Computed values

| Crystal | Symmetry | Case | Functional | Remark | Result |
|---|---|---|---|---|---|
| TiNi5 | Cmmm | +0.75% (001) biaxial strain | r²SCAN | - | D(E) averaged from about 0.2 eV below to about 0.2 eV above EF 1.044 states/eV per atom; E_strained − E_unstrained 0.941 meV/atom; average of the two in-plane principal stresses (tension taken as positive) 1.792 GPa |
| NpCuPO | P4/nmm | ε_[001] = +2.4%, uniaxial | BLYP+U | - | D(E) averaged from about 0.2 eV below to about 0.2 eV above EF 0.803 states/eV per atom; spin polarisation near the Fermi level 78.30 %; maximum site-projected spin moment 3.535 μ_B |
| Pt3In | I4/mmm | - | HSE03 | - | D(E) averaged from about 0.2 eV below to about 0.2 eV above EF 0.626 states/eV per atom; mean Fermi velocity ⟨vF⟩ 4.726 10⁵ m/s |
| Ti | Fd-3m | - | r²SCAN+SOC | - | D(E) averaged from about 0.2 eV below to about 0.2 eV above EF 0.854 states/eV per atom; maximum site-projected spin moment 0.976 μ_B; max. abs. orbital moment on a single atom 0.013 μ_B |
| Sn2SeTe | P4/mmm | on the lattice of Ge2SeTe | GGA-PBEsol | - | D(E) averaged from about 0.2 eV below to about 0.2 eV above EF 0.167 states/eV per atom; mean Fermi velocity ⟨vF⟩ 5.270 10⁵ m/s |
| Mg2ZnAl2 | P2/m | - | LDA | doubtful | D(E) averaged from about 0.2 eV below to about 0.2 eV above EF 0.386 states/eV per atom |
| GdCr2Ge2 | I4/mmm | - | r²SCAN+SOC | - | D(E) averaged from about 0.2 eV below to about 0.2 eV above EF 0.394 states/eV per atom; maximum site-projected spin moment 6.812 μ_B; max. abs. orbital moment on a single atom 0.019 μ_B |
| V4CrRu3 | P4/mmm | fixed V4CrFe3 cell | rMS-RPBEl | - | D(E) averaged from about 0.2 eV below to about 0.2 eV above EF 0.869 states/eV per atom |
| NbAu3Ni | C2/c | - | N12 | - | D(E) averaged from about 0.2 eV below to about 0.2 eV above EF 0.540 states/eV per atom |
| CoNi2Cu2Al5 | P4mm | - | PBEsol+SOC | - | D(E) averaged from about 0.2 eV below to about 0.2 eV above EF 0.345 states/eV per atom; maximum site-projected spin moment 0.472 μ_B; max. abs. orbital moment on a single atom 0.022 μ_B |
| orthorhombic SrCuO2 | - | -3.6% strain along the [001] axis, no transverse cell relaxation | GGA-PBEsol | - | D(E) averaged from about 0.2 eV below to about 0.2 eV above EF 0.170 states/eV per atom; E_strained − E_unstrained 15.11 meV/atom; axial stress under uniaxial loading (tensile positive) -9.695 GPa |
| La3Cu2Sn4 | C2/m | +2% biaxial strain in the (100) plane, other dimensions held | r²SCAN | - | D(E) averaged from about 0.2 eV below to about 0.2 eV above EF 0.429 states/eV per atom; E_strained − E_unstrained 11.80 meV/atom; average of the two in-plane principal stresses (tension taken as positive) 3.338 GPa |
| hexagonal zirconium monoxide | - | 5 GPa | GGA-PBEsol | - | D(E) averaged from about 0.2 eV below to about 0.2 eV above EF 0.048 states/eV per atom |
| Mo8Cr | I4/mmm | +2% biaxial strain in the (001) plane | MGGAC | - | D(E) averaged from about 0.2 eV below to about 0.2 eV above EF 0.585 states/eV per atom |
| NbAu5 | Cmmm | -1% (001) biaxial strain | r²SCAN+SOC | - | D(E) averaged from about 0.2 eV below to about 0.2 eV above EF 0.826 states/eV per atom; E_strained − E_unstrained 0.947 meV/atom; average of the two in-plane principal stresses (tension taken as positive) -0.796 GPa |
| FePbTeO6 | P312 | - | GGA-PBEsol | - | D(E) averaged from about 0.2 eV below to about 0.2 eV above EF 0.383 states/eV per atom; spin polarisation near the Fermi level -99.99 %; maximum site-projected spin moment 1.654 μ_B |